Relaxed structures from a DFT study of SiH3SiHSiH3 adsorbed on Si-terminated Mo3Si(110) precovered with 7.4 Br per nm²

They can include metastable forms and reference structures, such as a clean host or a free molecule. Learned potentials proposed many of the starting structures, and made any amorphous part.

A slab (Br10H7Mo48Si27), relaxed in rev-vdW-DF2 with the first 32 atoms held:
92
Lattice="11.9807 0 0 -3.9936 11.2955 0 0 0 25" pbc="T T F"
Si 5.99 0 6
Si 9.984 1.412 6
Si 1.997 2.824 6
Si 5.99 4.236 6
Si -1.997 5.648 6
Si 1.997 7.06 6
Si 5.99 8.472 6
Si -1.997 9.884 6
Mo 0.499 0.706 6.865
Mo 3.494 0.706 6.865
Mo -0.499 3.53 6.865
Mo 8.486 3.53 6.865
Mo 4.493 6.354 6.865
Mo 7.488 6.354 6.865
Mo 0.499 9.178 6.865
Mo 3.494 9.178 6.865
Mo 7.987 0.706 7.729
Mo 5.99 2.118 7.729
Mo 3.994 3.53 7.729
Mo 1.997 4.942 7.729
Mo 0 6.354 7.729
Mo -1.997 7.766 7.729
Mo 7.987 9.178 7.729
Mo 5.99 10.589 7.729
Mo 1.498 2.118 8.594
Mo 10.483 2.118 8.594
Mo 6.489 4.942 8.594
Mo 9.485 4.942 8.594
Mo 2.496 7.766 8.594
Mo 5.491 7.766 8.594
Mo -1.498 10.589 8.594
Mo 1.498 10.589 8.594
Si 4.016 1.416 9.44
Si 7.974 2.81 9.415
Si -0.008 4.241 9.406
Si 7.995 7.052 9.446
Si -0.004 8.448 9.409
Si 3.986 9.892 9.412
Si 7.969 11.292 9.444
Si 3.991 5.643 9.457
Mo 9.416 0.614 10.339
Mo 2.541 3.592 10.332
Mo 1.459 6.259 10.309
Mo -2.547 9.127 10.322
Mo 6.532 9.218 10.334
Mo 6.557 0.801 10.386
Mo 5.436 3.49 10.368
Mo -1.453 6.423 10.367
Mo 2.001 0.704 11.135
Mo 0.032 2.131 11.087
Mo 9.97 3.51 11.088
Mo 7.956 4.922 11.124
Mo 2 9.174 11.073
Mo -0.025 10.569 11.1
Mo 5.983 6.356 11.168
Mo 4.02 7.768 11.156
Mo 4.359 1.993 12.048
Mo 0.394 4.726 12.034
Mo 8.398 7.66 12.048
Mo -0.384 7.994 12.021
Mo 7.594 10.671 12.049
Mo 4.355 10.346 12.079
Mo 7.698 2.361 12.15
Mo 3.475 5.059 12.195
Si 10.036 1.422 12.644
Si 9.961 5.568 12.711
Si 1.982 7.047 12.653
Si 1.966 11.229 12.688
Si 2.01 2.812 12.838
Si 5.92 4.213 12.846
Si -2.035 9.872 12.841
Si 6.067 8.487 12.862
H 3.051 4.787 13.966
Br 11.013 0.463 14.52
Br 4.799 0.997 14.482
Br -0.507 4.567 14.5
Br 8.923 6.777 14.506
Br 0.7 7.88 14.508
Br 3.623 10.338 14.563
Br 8.082 2.564 14.675
H 3.675 7.082 14.894
Br 1.881 2.438 15.127
Si 3.744 5.62 15.141
Br -1.899 10.087 15.132
Br 6.129 8.336 15.188
Si 5.792 4.476 15.251
H 6.835 5.453 15.677
H 2.686 5.282 16.145
Si 5.478 3.083 17.134
H 4.126 2.456 17.175
H 6.523 2.039 17.328
H 5.561 4.072 18.259

A slab (Br10H7Mo48Si27), relaxed in rev-vdW-DF2 with the first 32 atoms held:
92
Lattice="11.9807 0 0 -3.9936 11.2955 0 0 0 25" pbc="T T F"
Si 5.99 0 6
Si 9.984 1.412 6
Si 1.997 2.824 6
Si 5.99 4.236 6
Si -1.997 5.648 6
Si 1.997 7.06 6
Si 5.99 8.472 6
Si -1.997 9.884 6
Mo 0.499 0.706 6.865
Mo 3.494 0.706 6.865
Mo -0.499 3.53 6.865
Mo 8.486 3.53 6.865
Mo 4.493 6.354 6.865
Mo 7.488 6.354 6.865
Mo 0.499 9.178 6.865
Mo 3.494 9.178 6.865
Mo 7.987 0.706 7.729
Mo 5.99 2.118 7.729
Mo 3.994 3.53 7.729
Mo 1.997 4.942 7.729
Mo 0 6.354 7.729
Mo -1.997 7.766 7.729
Mo 7.987 9.178 7.729
Mo 5.99 10.589 7.729
Mo 1.498 2.118 8.594
Mo 10.483 2.118 8.594
Mo 6.489 4.942 8.594
Mo 9.485 4.942 8.594
Mo 2.496 7.766 8.594
Mo 5.491 7.766 8.594
Mo -1.498 10.589 8.594
Mo 1.498 10.589 8.594
Si 4.005 1.434 9.421
Si 7.973 2.847 9.422
Si 0.012 4.236 9.45
Si 4.018 5.638 9.422
Si 7.981 7.073 9.418
Si -0.016 8.462 9.423
Si 7.985 11.27 9.422
Si 4.001 9.889 9.454
Mo 9.444 0.656 10.336
Mo 6.549 0.79 10.322
Mo 2.566 3.604 10.334
Mo 1.464 6.293 10.326
Mo -1.441 6.404 10.315
Mo -2.558 9.094 10.348
Mo 5.424 3.446 10.408
Mo 6.521 9.269 10.375
Mo 1.992 0.699 11.106
Mo -0.036 2.096 11.1
Mo 9.985 3.53 11.14
Mo 8.018 4.978 11.131
Mo 6.007 6.382 11.136
Mo 3.974 7.755 11.144
Mo 1.997 9.143 11.095
Mo 0.009 10.585 11.074
Mo 7.643 2.299 12.024
Mo 0.431 4.856 12.05
Mo -0.38 7.858 12.032
Mo 3.619 5.162 12.067
Mo 8.395 7.589 12.128
Mo 4.427 10.533 12.076
Mo 7.638 10.806 12.131
Mo 4.293 1.829 12.179
Si 1.971 2.791 12.644
Si 1.959 11.256 12.63
Si 6.016 4.296 12.719
Si 5.984 8.55 12.745
Si -1.966 9.898 12.683
Si -1.91 5.668 12.818
Si 9.964 1.408 12.854
Si 1.95 7.039 12.856
H 8.655 7.72 13.993
Br 7.22 3.155 14.48
Br -0.692 9.022 14.481
Br 1.042 3.658 14.554
Br 4.347 5.037 14.552
Br 3.106 10.726 14.576
Br -3.649 10.775 14.635
Br 4.08 1.529 14.706
Br 10.052 1.739 15.149
Br -1.816 5.361 15.113
H 7.338 5.955 15.101
Si 5.768 8.672 15.129
Br 1.969 7.277 15.168
Si 7.697 7.392 15.208
H 4.646 7.709 15.346
H 8.675 7.683 16.296
Si 5.686 10.046 17.04
H 4.527 10.972 17.15
H 6.958 10.752 17.344
H 5.502 8.946 18.047

A slab (Br10H7Mo48Si27), relaxed in rev-vdW-DF2 with the first 32 atoms held:
92
Lattice="11.9807 0 0 -3.9936 11.2955 0 0 0 25" pbc="T T F"
Si 5.99 0 6
Si 9.984 1.412 6
Si 1.997 2.824 6
Si 5.99 4.236 6
Si -1.997 5.648 6
Si 1.997 7.06 6
Si 5.99 8.472 6
Si -1.997 9.884 6
Mo 0.499 0.706 6.865
Mo 3.494 0.706 6.865
Mo -0.499 3.53 6.865
Mo 8.486 3.53 6.865
Mo 4.493 6.354 6.865
Mo 7.488 6.354 6.865
Mo 0.499 9.178 6.865
Mo 3.494 9.178 6.865
Mo 7.987 0.706 7.729
Mo 5.99 2.118 7.729
Mo 3.994 3.53 7.729
Mo 1.997 4.942 7.729
Mo 0 6.354 7.729
Mo -1.997 7.766 7.729
Mo 7.987 9.178 7.729
Mo 5.99 10.589 7.729
Mo 1.498 2.118 8.594
Mo 10.483 2.118 8.594
Mo 6.489 4.942 8.594
Mo 9.485 4.942 8.594
Mo 2.496 7.766 8.594
Mo 5.491 7.766 8.594
Mo -1.498 10.589 8.594
Mo 1.498 10.589 8.594
Si 4.008 1.418 9.418
Si 7.977 2.835 9.428
Si 4.014 5.642 9.425
Si 8 7.059 9.406
Si -0.01 8.462 9.428
Si 7.982 11.285 9.427
Si 0.004 4.242 9.463
Si 3.984 9.899 9.451
Mo 9.438 0.655 10.335
Mo 2.555 3.611 10.319
Mo 1.453 6.293 10.343
Mo -1.433 6.41 10.332
Mo -2.533 9.114 10.334
Mo 6.518 9.247 10.311
Mo 6.541 0.808 10.356
Mo 5.429 3.421 10.386
Mo 1.996 0.719 11.082
Mo -0.032 2.11 11.105
Mo 7.996 4.946 11.123
Mo 6.003 6.391 11.102
Mo 3.999 7.771 11.146
Mo 1.992 9.135 11.102
Mo 0.004 10.59 11.11
Mo 9.979 3.519 11.181
Mo 3.585 5.138 12.018
Mo 8.354 7.602 12.033
Mo 7.545 10.716 12.023
Mo 7.651 2.344 12.135
Mo 0.398 4.868 12.113
Mo -0.354 7.906 12.094
Mo 4.455 10.466 12.059
Mo 4.293 1.834 12.195
Si 1.972 2.804 12.64
Si 6.008 4.281 12.679
Si -1.957 9.864 12.702
Si 1.983 11.245 12.653
Si -1.967 5.743 12.791
Si 9.993 1.334 12.864
Si 1.997 7.035 12.866
Si 6.055 8.536 12.854
Br -3.192 10.896 14.418
Br 4.648 5.001 14.468
Si 8.478 6.847 14.51
Br 3.152 10.599 14.531
Br 7.391 2.831 14.629
Br 1.124 3.7 14.594
Br -0.545 8.706 14.593
Br 4.112 1.529 14.713
H 7.402 5.818 14.706
H 10.27 3.831 14.886
Br 10.219 1.278 15.186
Br 2.281 7.187 15.158
Br 5.749 8.411 15.158
Si 10.087 5.181 15.459
H -0.584 5.808 15.793
H 9.263 5.01 16.702
Si 8.728 7.83 16.678
H 8.469 9.29 16.75
H -1.901 7.55 17.245
H 7.71 7.08 17.475

A slab (Br10H7Mo48Si27), relaxed in rev-vdW-DF2 with the first 32 atoms held:
92
Lattice="11.9807 0 0 -3.9936 11.2955 0 0 0 25" pbc="T T F"
Si 5.99 0 6
Si 9.984 1.412 6
Si 1.997 2.824 6
Si 5.99 4.236 6
Si -1.997 5.648 6
Si 1.997 7.06 6
Si 5.99 8.472 6
Si -1.997 9.884 6
Mo 0.499 0.706 6.865
Mo 3.494 0.706 6.865
Mo -0.499 3.53 6.865
Mo 8.486 3.53 6.865
Mo 4.493 6.354 6.865
Mo 7.488 6.354 6.865
Mo 0.499 9.178 6.865
Mo 3.494 9.178 6.865
Mo 7.987 0.706 7.729
Mo 5.99 2.118 7.729
Mo 3.994 3.53 7.729
Mo 1.997 4.942 7.729
Mo 0 6.354 7.729
Mo -1.997 7.766 7.729
Mo 7.987 9.178 7.729
Mo 5.99 10.589 7.729
Mo 1.498 2.118 8.594
Mo 10.483 2.118 8.594
Mo 6.489 4.942 8.594
Mo 9.485 4.942 8.594
Mo 2.496 7.766 8.594
Mo 5.491 7.766 8.594
Mo -1.498 10.589 8.594
Mo 1.498 10.589 8.594
Si 4.015 1.411 9.407
Si 7.986 2.817 9.415
Si -0.007 4.252 9.444
Si 4 5.644 9.449
Si 7.993 7.057 9.411
Si -0.004 8.466 9.409
Si 3.999 9.898 9.447
Si 7.976 11.284 9.44
Mo 6.569 0.785 10.348
Mo 5.437 3.449 10.334
Mo 2.522 3.6 10.317
Mo 1.467 6.301 10.335
Mo -1.432 6.445 10.334
Mo -2.555 9.081 10.326
Mo 9.433 0.634 10.379
Mo 6.516 9.246 10.364
Mo 1.995 0.733 11.087
Mo 0.008 2.13 11.135
Mo 9.974 3.495 11.108
Mo 7.984 4.945 11.12
Mo 6.003 6.392 11.112
Mo 1.996 9.154 11.142
Mo -0.018 10.572 11.063
Mo 4.003 7.775 11.157
Mo 4.298 1.942 12.008
Mo 3.546 5.057 12.041
Mo 7.576 10.744 12.046
Mo 7.636 2.346 12.131
Mo 0.453 4.825 12.063
Mo 8.421 7.573 12.121
Mo -0.331 7.993 12.111
Mo 4.305 10.436 12.187
Si 9.989 5.623 12.64
Si 5.991 4.267 12.653
Si -1.98 9.897 12.655
Si 1.949 11.278 12.66
Si 10.044 1.429 12.833
Si 2.008 2.884 12.849
Si 6.018 8.54 12.845
Si 2.027 7.007 12.853
H 8.797 7.733 13.93
Br 4.668 0.809 14.469
Br 4.73 4.846 14.523
Br -0.766 5.006 14.541
Br -3.23 10.65 14.504
Br 7.477 2.731 14.633
Br -0.49 8.55 14.615
Br 3.955 10.385 14.713
H 7.848 5.59 14.821
Br 10.453 1.6 15.087
Br 1.887 2.712 15.149
Si 8.006 7.044 15.121
Br 2.347 7.115 15.13
Si 6.085 8.371 15.272
H 5.009 7.432 15.71
H 9.113 7.193 16.117
Si 6.414 9.677 17.211
H 7.527 10.664 17.163
H 5.158 10.359 17.633
H 6.766 8.638 18.234

A slab (Br10H7Mo48Si27), relaxed in rev-vdW-DF2 with the first 32 atoms held:
92
Lattice="11.9807 0 0 -3.9936 11.2955 0 0 0 25" pbc="T T F"
Si 5.99 0 6
Si 9.984 1.412 6
Si 1.997 2.824 6
Si 5.99 4.236 6
Si -1.997 5.648 6
Si 1.997 7.06 6
Si 5.99 8.472 6
Si -1.997 9.884 6
Mo 0.499 0.706 6.865
Mo 3.494 0.706 6.865
Mo -0.499 3.53 6.865
Mo 8.486 3.53 6.865
Mo 4.493 6.354 6.865
Mo 7.488 6.354 6.865
Mo 0.499 9.178 6.865
Mo 3.494 9.178 6.865
Mo 7.987 0.706 7.729
Mo 5.99 2.118 7.729
Mo 3.994 3.53 7.729
Mo 1.997 4.942 7.729
Mo 0 6.354 7.729
Mo -1.997 7.766 7.729
Mo 7.987 9.178 7.729
Mo 5.99 10.589 7.729
Mo 1.498 2.118 8.594
Mo 10.483 2.118 8.594
Mo 6.489 4.942 8.594
Mo 9.485 4.942 8.594
Mo 2.496 7.766 8.594
Mo 5.491 7.766 8.594
Mo -1.498 10.589 8.594
Mo 1.498 10.589 8.594
Si 11.973 0.001 9.447
Si 3.995 1.399 9.427
Si 7.984 2.804 9.419
Si 8.002 7.069 9.426
Si 0.007 8.462 9.409
Si 3.979 9.896 9.42
Si -0.005 4.244 9.454
Si 3.986 5.643 9.456
Mo 5.429 3.445 10.31
Mo 2.512 3.605 10.347
Mo 1.454 6.275 10.318
Mo -1.432 6.421 10.314
Mo -2.543 9.126 10.318
Mo 6.534 9.242 10.329
Mo 9.416 0.625 10.356
Mo 6.57 0.795 10.386
Mo 0.033 2.128 11.104
Mo 9.99 3.512 11.104
Mo 7.972 4.929 11.081
Mo 5.997 6.382 11.098
Mo 1.987 9.163 11.134
Mo -0.035 10.563 11.104
Mo 2 0.708 11.162
Mo 4.034 7.794 11.155
Mo 4.348 1.965 12.018
Mo 8.385 7.667 12.027
Mo 3.567 5.049 12.089
Mo -0.39 7.909 12.098
Mo 4.344 10.385 12.127
Mo 7.607 10.681 12.072
Mo 7.687 2.397 12.199
Mo 0.351 4.866 12.277
Si 5.995 4.267 12.647
Si 10.036 1.417 12.682
Si 9.932 5.613 12.651
Si 2.054 7.006 12.676
Si 1.953 11.249 12.671
Si -2.03 9.835 12.85
Si 2.016 2.867 12.862
Si 6.067 8.485 12.851
H -0.519 7.948 13.941
Si 0.331 6.57 14.303
Br 11.123 0.387 14.523
Br 4.826 0.948 14.471
Br -0.888 3.845 14.543
Br 8.745 6.56 14.465
Br 4.788 4.844 14.586
Br 3.928 10.613 14.62
Br 7.808 2.732 14.716
H 3.556 7.838 14.653
Br 2.042 2.546 15.159
Br 6.092 8.186 15.166
Br -1.848 10.014 15.162
Si 2.276 7.636 15.368
H 1.671 8.921 15.82
H 2.531 6.703 16.508
Si -0.373 6.252 16.583
H -1.788 5.862 16.804
H 0.565 5.226 17.113
H -0.107 7.567 17.247

A slab (Br10Mo48Si24), relaxed in rev-vdW-DF2 with the first 32 atoms held:
82
Lattice="11.9807 0 0 -3.9936 11.2955 0 0 0 25" pbc="T T F"
Si 5.99 0 6
Si 9.984 1.412 6
Si 1.997 2.824 6
Si 5.99 4.236 6
Si -1.997 5.648 6
Si 1.997 7.06 6
Si 5.99 8.472 6
Si -1.997 9.884 6
Mo 0.499 0.706 6.865
Mo 3.494 0.706 6.865
Mo -0.499 3.53 6.865
Mo 8.486 3.53 6.865
Mo 4.493 6.354 6.865
Mo 7.488 6.354 6.865
Mo 0.499 9.178 6.865
Mo 3.494 9.178 6.865
Mo 7.987 0.706 7.729
Mo 5.99 2.118 7.729
Mo 3.994 3.53 7.729
Mo 1.997 4.942 7.729
Mo 0 6.354 7.729
Mo -1.997 7.766 7.729
Mo 7.987 9.178 7.729
Mo 5.99 10.589 7.729
Mo 1.498 2.118 8.594
Mo 10.483 2.118 8.594
Mo 6.489 4.942 8.594
Mo 9.485 4.942 8.594
Mo 2.496 7.766 8.594
Mo 5.491 7.766 8.594
Mo -1.498 10.589 8.594
Mo 1.498 10.589 8.594
Si 4.001 1.383 9.445
Si 7.988 2.802 9.418
Si -0.013 4.239 9.424
Si 3.988 5.64 9.448
Si 8.002 7.062 9.447
Si -0.012 8.46 9.42
Si 3.978 9.896 9.417
Si 7.974 11.293 9.46
Mo 9.415 0.621 10.346
Mo 5.454 3.442 10.281
Mo 2.543 3.578 10.338
Mo 1.445 6.275 10.296
Mo -2.554 9.13 10.338
Mo 6.521 9.225 10.331
Mo 6.555 0.799 10.413
Mo -1.461 6.425 10.38
Mo 0.028 2.122 11.105
Mo 9.981 3.511 11.105
Mo 7.963 4.917 11.111
Mo 5.977 6.352 11.125
Mo 3.995 7.761 11.137
Mo 1.991 9.172 11.089
Mo -0.028 10.578 11.124
Mo 1.994 0.705 11.164
Mo 0.468 4.77 12.032
Mo -0.377 7.979 12.04
Mo 4.372 2.067 12.068
Mo 3.515 4.983 12.094
Mo 8.352 7.667 12.071
Mo 4.363 10.352 12.073
Mo 7.56 10.637 12.077
Mo 7.67 2.398 12.191
Si 10.018 1.423 12.662
Si 5.892 4.212 12.655
Si 9.921 5.617 12.735
Si 1.998 6.989 12.687
Si 1.961 11.238 12.722
Si 2.019 2.845 12.888
Si 5.993 8.443 12.862
Si -2.044 9.858 12.86
Br -0.649 4.624 14.447
Br 4.738 1.015 14.484
Br 8.67 6.73 14.539
Br 0.747 7.885 14.527
Br 10.959 0.475 14.573
Br 3.606 10.431 14.551
Br 7.795 2.751 14.715
Br 5.534 7.76 15.028
Br -1.931 10.076 15.146
Br 1.882 2.623 15.179
